First-principles data

Calculations on tetragonal VW8 (100) [I4/mmm, no. 139] (9.4 Å thick) with HSE06 yield a DOS near EF (about ±0.2 eV) of 0.556 states/eV per atom.
Calculations on the (11-20) surface of RbErO2 [R-3m] (3.4 Å film) with HISS yield an EA of 1.1 eV.
With HISS, we obtain for cubic Be3Mn4Si3O12Se [P-43n, no. 218] (remark: not the ground state) a volume of 13 Å³ per atom.
Calculations on tetragonal SrBe2P2 (101) [I4/mmm, no. 139] (10.5 Å thick) with HSE06 yield a mean nearest-neighbor separation of 2.345 angstrom, a film thickness (nucleus to nucleus) of 9.426 angstrom and a smallest interatomic separation of 2.103 angstrom.
Calculations on rhodium on the niobium site in palmierite-type Ba3Nb2O8 (1 of 4 replaced) with HSE12 yield a computed HOMO-LUMO gap of 3.158 eV.
With HSE06, we obtain for tetragonal ordered BeSn0.5Si0.5As2 [I-4, no. 82] a computed largest Eg near the Fermi energy of 1.340 eV and a computed HOMO-LUMO gap of 1.340 eV.
Calculations on D1a WNi4 with HSE06 yield a computed E_gap of 0.0 eV.
With PBEsol, we obtain for tetragonal RbCl2 (100) [I4/mmm, no. 139] (6.7 Å thick) an EA of 3.9 eV.
With HISS, we obtain for cubic Ca2AgIn (110) [Fm-3m, no. 225] (7.9 Å thick) an E_vac − EF of 3.3 eV.
With HISS, we obtain for neutral germanium on the tin site in orthorhombic SnSi3CGe3 [Pmm2, no. 25] (simulation box of 32 atoms) a DOS near EF (about ±0.4 eV) of 0.071 states/eV per atom.
Calculations on rhombohedral SrHfP2 (11-20) [R3m, no. 160] (7.6 Å thick) with PBEsol yield an EA of 3.3 eV.
Calculations on hexagonal BaZnSi [P63/mmc, no. 194] with LDA yield a DOS near EF (about ±0.4 eV) of 0.445 states/eV per atom.
Calculations on a neutral native oxygen interstitial in orthorhombic W2TiVO8 [Imm2, no. 44] (simulation box of 36 atoms) with r²SCAN (remark: doubtful) yield a largest local magnetic moment (spin contribution) of 1.659 μB.
With r²SCAN, we obtain for rhombohedral CaLa2ZrO6 [R-3, no. 148] a reciprocal of the direction-averaged inverse hole effective mass of 2.010 m_e.
With HSE06+D3(BJ), we obtain for monoclinic Ti2VS4Te2 [C2/m, no. 12] a computed E_gap of 0.0 eV.
With PBEsol, we obtain for cerium on the lanthanum site in tetragonal LaRu4B4 [P42/n, no. 86] (1 of 4 replaced) a DOS near EF (about ±0.4 eV) of 0.583 states/eV per atom.
With MS-B86bl, we obtain for neutral iridium on the platinum site in cubic Ir7Pt [Fm-3m, no. 225] (32-atom host supercell, Ir-rich regime) (remark: doubtful: it includes the strain energy of another functional's geometry) a ΔEf of -0.1 eV.
Calculations on neutral nickel on the antimony site (site 2 of 3) in monoclinic Nb3Ni5Sb5 [C2, no. 5] (26-site supercell, all Δμ = 0 relative to the elemental phases) with r²SCAN+rVV10 yield a ΔEf of 3.9 eV.
With HSE06, we obtain for a neutral Cd vacancy (site 5 of 5) in Cd5HgSeTe5 [P3m1] (36-atom cell, from the pure elements) (remark: doubtful: it includes the strain energy of another functional's geometry) a ΔEf of 3.6 eV.
With HSE06, we obtain for antimony on the selenium site (site 3 of 3) in a sheet of ordered InSe0.75S0.25 (1 of 12 replaced) (remark: doubtful: it includes the strain energy of another functional's geometry) a substitution energy E_sub of 2.3 eV.
With HSE06, we obtain for rocksalt GaTe (001) [Fm-3m, no. 225] (8.7 Å thick) a computed E_gap of 0.0 eV. Experimentally, bulk GaTe (C2/m) has a band gap of 1.66 eV (298 K).
With r²SCAN, we obtain for neutral carbon at an interstitial site in monoclinic Y3Pd8Cu [Cm, no. 8] (36-site supercell, all Δμ = 0 relative to the elemental phases) a ΔEf of 1.1 eV.
With r²SCAN+rVV10, we obtain for rhombohedral IrF3 (10-10) [R-3c, no. 167] (7.1 Å thick) (remark: doubtful: it includes the strain energy of another functional's geometry) a surface energy γ of 1.8 J/m^2.
With PBEsol, we obtain for the (110) surface of ZrNiBi [F-43m] (4.4 Å film) a surface energy γ of 1.2 J/m^2.